Computed values

Task: estimate the HSE06 (relaxed in HSE06) result for the N_O defect in melt-quenched amorphous InGaZnO₄ (quench rate: 270 K/ps) (original O-site coordination: 1 Ga + 3 Zn at 1.89, 2.04, 2.04 and 2.10 Å, respectively) (remark: a learned potential made the glass; not checked against measurements, and a related check on crystals missed; the RPA puts such levels lower in energy; one site in one model; may include the glass's own relaxation).
Answer: transition level (+1/-1) below E_c 0.70 eV